DFT results

Q: What does DFT (PBEsol) give for Cs₂HfCl₄Br₂ (C2/m) ((100) plane strained biaxially by +3%)?
A: The total (electronic + ionic) dielectric constant is 8.0.

Q: What does GFN1-xTB (tight binding) give for Ga3BP4 (P-4m2)?
A: The softest optical mode frequency at q = 0 (negative if unstable) is 73.84 1/cm.

Task: estimate the DFT (PBEsol) result for ZnGa₂ (Fm3̄m) (remark: doubtful).
Answer: average DOS within approximately ±0.2 eV of the Fermi level 0.337 states/eV per atom and ⟨vF⟩ 13.20 10⁵ m/s

Task: estimate the LDA (VWN) result for ThCdNAs (R3̄m) (+1.5% [112̄0] uniaxial strain).
Answer: calculated energy gap 0.28 eV